Simulation summary

rhombohedral Mn2ZnC in R-3m, #166, P dopant on a C site, 1 in 7 by r2SCAN meta-GGA → ΔE_sub 1.07 eV
tetragonal Sn2TiO4 in P4_2/mbc, #135, P dopant on a Sn site, 1 in 8 by DFT (PBEsol) → ΔE_sub 0.20 eV
triclinic Sr2Zn2P3 in P-1, #2, As dopant on a P site (4-fold site), 1 in 12 by PBEsol+D3 (remark: doubtful: it includes the strain energy of another functional's geometry) → ΔE_sub 0.16 eV
orthorhombic BaMgTe2O7 in Ama2, #40, Se dopant on an O site (site 1 of 5), 1 in 28 by DFT (PBEsol) (remark: doubtful: the cell isn't fully relaxed) → ΔE_sub 2.81 eV
orthorhombic Ca2MgZn4Al3 in C222, #21, Ge dopant on an Al site (5-fold site), 1 in 9 by PET-OMat-S (machine-learned potential) → ΔE_sub -0.45 eV
spinel zinc gallium oxide, Hf dopant on a Zn site, 1 in 8 by r2SCAN meta-GGA (remark: doubtful) → ΔE_sub 0.03 eV
rhombohedral Zn7S3Se4 in R3m, #160, Bi dopant on a Se site (site 2 of 4), 1 in 12 by r2SCAN meta-GGA → ΔE_sub 3.33 eV
tetragonal YPtAg2 in I4/mmm, #139, In dopant on an Ag site, 1 in 18 by r2SCAN+SOC (remark: doubtful: it includes the strain energy of another functional's geometry) → ΔE_sub -0.04 eV